compound; symmetry; case; theory; remark; result
the reactant complex of the gas-phase abstraction TaH3Cp2 + Cl → TaH2Cp2 + HCl; -; doublet; ωB97X-D3(BJ); -; "r_Ta–H (bond cleaved in the reaction) 1.75 angstrom; Mayer bond index of the Ta-H bond that the reaction cleaves 0.89; Cl–H separation for the bond created by the reaction 5.14 angstrom; Mayer bond index of the Cl-H bond that the reaction creates 0.00"
wurtzite-structure ZnO with 4 of its Zn atoms replaced by Be, 16 formula units per cell; -; single SQS, relaxed to zero stress; LDA; "not checked against measurements; the rock-salt cell is probably only metastable; the rock-salt cell is far from its ideal form; functionals give different forms of the rock-salt cell; the wurtzite cell's phonons weren't tested"; energy relative to the rock-salt phase -318.6 meV per formula unit
TiTaN2; I41/amd; Fe diffusing by the vacancy mechanism, ordered-alloy cell, substitutional defect at N as a complex with a N monovacancy; optB86b-vdW on r2SCAN geometries; not checked against measurements; solute–vacancy binding energy (positive = attractive) 0.38 eV
Mg_1 on Al(111); -; -; GGA-PBEsol; the same calculation in r2SCAN+rVV10 missed its lab check on metal adatoms; adatom adsorption energy E_ads (gas-phase atom as zero, negative if bound) -1.203 eV
unmodified (-111) face of monoclinic-phase ZrO2; -; "etch step *Zr + *OH + HBr(g) → *Zr-Br + H2O(g) (HBr turning OH into H2O; once the site has reacted with 1 HBr), 1.33 nm² surface cell"; ωB97M-V//r2SCAN+rVV10; "not checked against measurements; a higher saddle may lie on the way"; max_(i<j) (Ej − Ei) along the reaction path, including desorption 0.47 eV
monoclinic HfO2; -; La–C defect pair (La_Hf–C_O), O site, CN = 3 (Hf), d_avg = 2.08 Å, M = 0 μB (q = +3), 1 μB (q = +2); HSE; "it has rearranged away from the named sites; such values missed their lab check"; "E_rel (q = +3, from the q = +2 geometry) 1.52 eV; HR factor, q = +3, starting at the q = +2 geometry 37; 1D effective phonon energy ħΩ, charge +3, +3/+2 CCD 36 meV; E_rel (q = +2, from the q = +3 geometry) 1.31 eV; HR factor, q = +2, starting at the q = +3 geometry 31; 1D effective phonon energy ħΩ, charge +2, +3/+2 CCD 37 meV"
GaAlAs2:Be (P-4m2, [Be] = 6.8×10²⁰ cm⁻³, 6.25% of Al sites); -; neutral dopants arranged periodically in an ordered alloy, cell fixed to the undoped r2SCAN cell; r²SCAN; not checked against measurements; SOC-induced change in E_VBM − EF (undoped host, rigid-band approximation, same hole concentration) 0.087 eV
GaN; -; vacancy on the N sublattice, defect charge of +3; r2SCAN + T-matrix; "not checked against measurements; the defect's scattering is probably a little low; a charged defect's resonance can depend on the cell's size; a lower structure may have been missed; this charge state may not be the stable one"; f_res,min from the phonon scattering phase shifts, sharp or broad resonance 3.3 THz
amorphous phase of In-Ga-Zn-O with 1:1:2 cation stoichiometry; -; In atom (bonded to 6 O at 2.13 to 2.39 Å), non-defective cell, melt-quench realization 8; LAK on r2SCAN geometries; "such values missed their lab check, which had only other elements; a learned potential made the glass"; ¹¹⁵In NQCC (C_Q) 124 MHz
amorphous ZrO2 on amorphous SiO2; -; "O atom (bonded to 1 Si at 1.61 Å and 1 Zr at 1.94 Å with an angle of 136°; 2.8 Å from the defect's centre; 0.4 Å into the amorphous SiO2 from the interface) at an O vacancy (charge 0; 0.3 Å into the amorphous ZrO2 from the interface) in a stack"; HSE06 ΔSCF; "atoms' shifts narrowly missed their lab check; one small model of the interface"; O 1s CLS vs. the same atom with the defect absent -0.14 eV
Pca2₁ Hf0.5Zr0.5O2 with 12.5% Y on cation sites, compensated by vacancies on 3.12% of O sites; -; (001) film with εxx = εyy = -2% in the film plane, one Hf14Zr14Y4O62 SQS supercell, homogeneous reversal via space group Pbcm, O atoms traversing the cation planes; r2SCAN+rVV10; not checked against measurements; "polarization reversal barrier 149.7 meV per formula unit; energy of the switched state referenced to the as-built state, dopants staying on the same sites 23.4 meV per formula unit; Psp (half the switching charge along c) 74.0 μC/cm²"
bare Ru(0001); -; band of the Ru-C stretch of C bonded to O and Ru (2 modes per cell) at the reacting site after the step W(CO)5* → W(CO)4* + CO* (earlier: W(CO)6 dissociates at its bond to CO), 1.0 nm² cell; GGA-PBEsol; the product may have lower forms; average length of the stretching bonds 1.884 angstrom
SiH3SiHSiH3 adsorbed on Si-terminated Mo3Si(110) precovered with 5.9 I per nm²; -; 1.35 nm² cell; RPBE//rev-vdW-DF2; "the same calculation in rev-vdW-DF2 missed its lab check on clean surfaces; an adsorbate has partly split"; "formation energy (reference species: SiH4(g), H2(g)) 2.19 eV; E_ads − E_ads(clean surface), positive if weaker 3.27 eV"
gas-phase proton-transfer reaction SiBr4 + PH3 → PH2SiBr3 + HBr; -; -; r2SCAN-D4//ωB97X-D3(BJ); the same calculation in ωB97M-V missed its lab check on activation energies; ΔH‡(298 K) relative to separated reactants on the singlet surface 125.1 kJ/mol
cyclo[C(CH3)(SiCl2)CHCHCHCH](ads) → MeCp(ads) + SiCl2(ads) on ScSi(010), Sc/Si-terminated, axes c < a < b; -; -; optB88-vdW//rev-vdW-DF2; "the same calculation in rev-vdW-DF2 missed its lab check; the path may rise further; the barrier may be far too high, as the path may not begin at the reactant's lowest pose; only an estimate, as no saddle converged; further bonds break past the saddle"; barrier height from the adsorbed reactant to the transition state 0.27 eV
rupture of the Si–N linkage upon OH⁻ attack on SiF3–NHSiH3 (a molecular model of silicon nitride) in aqueous media; -; no explicit water beyond the model, etchant concentration 1 mol·L⁻¹, associative mechanism; ωB97M-V/SMD//B3LYP-D4; "this method missed its lab check; with so few waters the separated reactants lie too high, so the etchant seems too reactive"; "E_elec(RC) rel. to isolated reactants -75.9 kJ/mol; TS1 electronic energy relative to infinitely separated reactants (Si-O bond forming, H transferring) -23.3 kJ/mol; electronic energy of the adduct intermediate relative to the separated reactants -178.3 kJ/mol; E_elec(TS2, Si–N breaking and H transfer) − E_elec(separated reactants) -47.3 kJ/mol; electronic energy of the product complex relative to the isolated reactants -138.9 kJ/mol"
a bilayer of HfSSe (Se-Hf-S from the bottom) on SnS2 with its upper layer shifted 5/6 of the cell's long diagonal from AbC CaB stacking; -; sites lettered from the bottom, anions in capitals, strained to a common lattice, AbC AbC is at 1/3; r2SCAN+rVV10; not checked against measurements; "interlayer sliding energy measured from the AbC AbC registry 51.18 meV per unit cell; vertical distance between the nearest atomic planes of adjacent layers 3.493 angstrom; electrostatic potential jump from the vacuum below to the vacuum above 6.9 mV"
a shorted capacitor of polar (Pca21) Hf0.5Zr0.5O2 (111) between Rh(111) electrodes; -; 6 cation planes thick, ordered alloy, fcc Rh strained to fit the film, abrupt single-domain model, polarization counted from cubic fluorite, with 1/2 F added for each outermost cation at its top interface, polarized toward the top interface, at the interface that the polarization points away from; r2SCAN+rVV10; "not checked against measurements; the film became distorted at an interface"; "d_int (last cation plane of the film to first plane of the electrode) 2.88 angstrom; out-of-plane buckling of the electrode's atomic layer adjacent to the film 0.16 angstrom; area-normalized Bader charge of the adjacent half-electrode 1.08 e/nm²; mean QTAIM charge of the outermost O atoms in the film -1.22 e; maximum height of the film's O atoms above its outermost cation plane 1.00 angstrom"
short-circuited Ru(0001)/Hf0.5Zr0.5O2(111)/Ru(0001) capacitor with a polar Pca2_1 film; -; N = 6 cation planes, ordered solid solution, hcp Ru coherently strained to the film, abrupt single-domain slab, P measured from cubic Fm-3m fluorite, one monolayer of Ta in place of the top electrode's first plane, polarized toward the top interface; RPBE on r2SCAN+rVV10 geometries; "not checked against measurements; the film became distorted at an interface"; modification-induced shift of the top electron barrier height relative to the unmodified interface -0.73 eV
amorphous Ta2O5 film with TiN(001) top and bottom electrodes and 5.2 × 10¹⁴ cm⁻² of extra oxygen; -; "Ti atom (bonded to 1 O at 1.80 Å and 4 N at 1.98 to 2.28 Å; 2.3 Å from the defect's centre; in the electrode's outer plane) at an N vacancy (in the electrode's outer plane) in a stack"; PBEsol ΔSCF on r2SCAN geometries; "atoms' shifts narrowly missed their lab check; one small model of the interface"; "Ti 2p CLS vs. the same atom with the defect absent -0.27 eV; initial-state contribution to the Ti 2p core-level shift relative to the same atom without the defect -0.31 eV; ΔEB^final(Ti 2p), screening term only, vs. the same atom without the defect 0.04 eV"
amorphous phase of In-Ga-Zn-O with 1:2:1 cation stoichiometry; -; O atom (neighbours Ga at 1.84 Å (which has 5 O), Ga at 1.87 Å (4 O), Zn at 2.33 Å (6 O)), defect-free, melt-quenched sample 7, broadened by 1 eV, energy scale aligned to the experimental peak of ZnO; r2SCAN with a full core hole; "such values missed their lab check; a learned potential made the glass"; "oxygen K-edge photoabsorption onset (defined by σ reaching 0.25 Mb) 531.87 eV; O K-edge XAS centroid (528–548 eV) 538.36 eV; energy position of peak 1 of 3 in the O K-edge X-ray absorption near-edge structure 534.1 eV; O K-edge photoabsorption peak location (no. 2 of 3) 536.9 eV; O K-edge XANES peak position (peak 3 of 3) 544.3 eV"
amorphous In-Ga-Zn oxide (In:Ga:Zn = 1:3:2); -; "O atom (neighbours Ga at 1.84 Å (which has 4 O), Ga at 1.90 Å (5 O), In at 2.11 Å (5 O); 2.9 Å from the defect) at an O vacancy (charge +2; the missing O was bonded to 2 Ga and 1 Zn; nearest metals Ga at 1.9 Å, Zn at 2.6 Å, Ga at 2.6 Å, Ga at 3.3 Å and Zn at 3.4 Å), 1 eV broadening, energy scale calibrated to ZnO's measured peak"; r2SCAN with half a core hole; "such values missed their lab check; a learned potential made the glass"; "oxygen K-edge photoabsorption onset (defined by σ reaching 0.25 Mb) 532.20 eV; O K-edge XAS centroid (528–548 eV) 538.97 eV; energy position of peak 1 of 5 in the O K-edge X-ray absorption near-edge structure 534.0 eV; O K-edge photoabsorption peak location (no. 2 of 5) 536.7 eV; O K-edge XANES peak position (peak 3 of 5) 539.6 eV; X-ray absorption peak energy Ep (O K edge, 4th of 5 peaks) 542.1 eV"
CH3N(CH2)CH3 adsorbed on the (10-11) facet of Ni2Al3 with Al as the terminating layer; -; -; rev-vdW-DF2; -; "closest C(ads)–Al(surf) contact 2.06 angstrom; closest N(ads)–Al(surf) contact 2.12 angstrom; longest C–N bond in the adsorbed species 1.52 angstrom"
amorphous InZnO_x (In/Zn = 1/5); -; O atom (neighbours Zn at 1.89 Å (which has 4 O), Zn at 1.91 Å (4 O), Zn at 1.93 Å (4 O)), defect-free, melt-quenched sample 1, broadened by 1 eV, energy scale aligned to the experimental peak of ZnO; LAK with a full core hole on r2SCAN geometries; "not checked against measurements; a learned potential made the glass"; "cross section at the 1st of 3 maxima in the O K-edge NEXAFS spectrum 0.96 Mb; O K-edge absorption cross section at the 2nd of 3 peaks 0.70 Mb; O K-edge NEXAFS cross section at the 3rd of 3 maxima 0.56 Mb"
bixbyite Y2O3; -; Zr–Al defect pair (Zr_Y–Al_Y), charge +1, C1 symmetry, local vibrational mode: the 2nd highest of 2 found about its light atoms, mostly of atoms other than the defect's Al; PBEsol at r2SCAN's lattice; "its lab check passed, but had no case like this; the structure may be metastable in r2SCAN"; vibrational frequency in the harmonic approximation 626 cm-1
Ir(Me-amd)(CO)2 adsorbed on Ir(111) precovered with 5.6 CO per nm²; -; 1.61 nm² cell, Me-amd: N,N'-dimethylacetamidinate; rev-vdW-DF2; this method missed its lab check on clean surfaces; "E_ads (negative if bound) -2.56 eV; E_ads − E_ads(clean surface), positive if weaker 0.83 eV"
layered hexagonal (held flat) GaN with Be on 12.5% of the cation sites and Sn on 12.5% of the cation sites; -; stress-free, one quasi-random Ga36Be6Sn6N48 cell; LDA; not checked against measurements; "a-axis lattice constant 3.259 angstrom; c-axis lattice constant 4.791 angstrom"
monoclinic Ga2O3; -; substitutional C impurity at the O site (C_O), 3-coordinated O site (two tetrahedral Ga neighbors), q = -1, 1 unpaired electron(s), free-carrier scattering excluded, isotropic average; PBEsol (partly with r2SCAN force constants) + T-matrix and Boltzmann transport; "the same calculation in r2SCAN missed its lab check on dopants that give free carriers; the defect's scattering is probably a little low; leaves out scattering by the defect's spin or reorientation"; defect density required to reduce the lattice thermal conductivity by 10% at 300 K 2e+20 per cm³
C-substituted InN (P63mc, In-site dopant fraction 2.78%, dopant density 8.9×10²⁰ cm⁻³); -; neutral dopant array, unrelaxed cell (undoped r2SCAN lattice), site symmetry m, SOC off; LAK on r2SCAN geometries; not checked against measurements; M_rms·V_cell for dopant scattering of electrons (q = 0.55 Å⁻¹, states 1.44 eV from Ec) 42 eV Å³
amorphous InZnO_x (In/Zn = 1/3); -; "Zn atom (with a share of the trapped electrons; neighbours O at 1.93, 2.00 and 2.20 Å; nearest metal In at 2.53 Å; 2.84 Å from the defect) at an O vacancy holding one H (charge -1; as H on metal; the missing O was bonded to 2 In and 2 Zn; nearest metals Zn at 2.1 Å, In at 2.2 Å, In at 2.3 Å, Zn at 2.8 Å and Zn at 3.0 Å)"; LAK on r2SCAN geometries; "such values missed their lab check; a learned potential made the glass; it may ionize in a larger cell; metals trap two of the electrons, and in HSE06 such forms are almost never as stable as charge +1"; "⁶⁷Zn quadrupole coupling C_Q (eQV_zz/h) 24.3 MHz; quadrupole asymmetry parameter η 0.51"
Ru_5 on fully CH3-terminated Si(111) (one CH3 on each top Si atom); -; not reacted with the substrate; GGA-PBEsol; "the same calculation in r2SCAN+rVV10 missed its lab check; may include a change of the surface itself; an atom lies within the surface; the lowest form lies wholly beneath the top layer; the two forms lie at unlike depths, so it's no preference of shape; the flat form isn't level"; heaped or upright form energy, taken relative to the flat-lying form 15.35 eV
Ni(CH2CHCH2)Cp adsorbed on Al/Ni-terminated NiAl(110) precovered with 4.3 C2H5 per nm²; -; surface cell area 0.94 nm²; r2SCAN+rVV10//rev-vdW-DF2; the same calculation in rev-vdW-DF2 missed its lab check on clean surfaces; "E_f vs. gas-phase Ni(CH2CHCH2)Cp -0.66 eV; E_ads − E_ads(clean surface), positive if weaker 0.01 eV"